DFT results

According to r2SCAN + spin-orbit coupling, n-type carriers in O7PbZr3 (space group P2_1/m, #11) has a Seebeck coefficient at 900 K (doping 1e+18 per cm³) of -664 μV/K, a Seebeck coefficient at 900 K (doping 1e+19 per cm³) of -466 μV/K, a Seebeck coefficient at 900 K (doping 1e+20 per cm³) of -270 μV/K and a Seebeck coefficient at 900 K (doping 1e+21 per cm³) of -84 μV/K. According to r2SCAN+U, suzukiite (BaO7Si2V) has a volume of 13.2 Å³ per atom. At the r2SCAN level, CaLa2S4 (space group I-42d, #122) shows an energy of formation of -2.49 eV per atom. At the r2SCAN level, BrCa2N (space group R-3m, #166) (600 K) shows a lattice thermal conductivity (a) of 3.1 W/(m K), a lattice thermal conductivity (b) of 3.1 W/(m K) and a lattice thermal conductivity (c) of 1.7 W/(m K). At the r2SCAN and r2SCAN+rVV10 level, Br3CdIn (space group Pnma, #62) shows an electronic permittivity of 4.98, an ionic permittivity of 18.6, a refractive index of 2.23, a birefringence of 0.022, a reflectance below the gap of 0.145 and an electronic polarisability of 20.0 Å³ per formula unit. According to r2SCAN, Na4MgGe2Se6 (space group C2) (remark: signs depend on the cell's orientation) has a Pockels coefficient (r22) of -1.53 pm/V, a Pockels coefficient (r32) of 0.50 pm/V, a Pockels coefficient (r52) of -0.41 pm/V, a Pockels coefficient (r61) of -0.30 pm/V, a Pockels coefficient (r41) of 0.24 pm/V and a Pockels coefficient (r43) of 0.19 pm/V. According to r2SCAN+rVV10, AgBaGdS3 (space group Cmcm, #63) (300 K) has a frequency below which heat is carried in 100 nm grains (50%) of 55 cm-1 and a frequency below which heat is carried in 100 nm grains (90%) of 118 cm-1. At the r2SCAN level, KO12P4Y (space group C2/c, #15) (600 K) shows a frequency below which heat is carried (50%) of 74 cm-1 and a frequency below which heat is carried (90%) of 734 cm-1.